C on Si's site near the interface of nitrided SiO2 on the polar faces of 4H-SiC (nitrided SiO2/4H-SiC(000-1) interface 2 (C face), 2.7 Å into the a-SiO2, site coordinated by 4 O) was studied in HSE06 (remark: one site in one model), where its M_tot (spin) for charge state 0 equals 0.00 μ_B, its shortest interatomic distance from the C atom to a bonded neighbour, O, charge state 0 equals 1.371 angstrom and its IAO partial charge on C (charge state 0) equals 0.82 e.